Calculated properties

With HSE06 on r²SCAN+rVV10 geometries, we obtain for a free-standing (001) film of 3 cation layers cut from α-PbO2-type (Pbcn) TiO2 (indexed on a 4.5 × 5.5 × 4.9 Å cell, bare) (remark: not checked against measurements; these methods wrongly put other TiO2 phases below rutile) a ΔE vs. bulk rutile (P42/mnm) of 675.3 meV per cation and an energy of the bulk counterpart above bulk rutile (P42/mnm) of -6.7 meV per cation.